Simulation summary

Q: What does rev-vdW-DF2 give for YAsS4 [No. 2]?
A: The theoretical lowest direct bandgap is 1.178 eV.

Q: What does GGA-PBEsol give for Be substituting for Mg in Mg2Cd3STe4 [Cm] (1 in 6)?
A: The energy of substitution is 1.1 eV.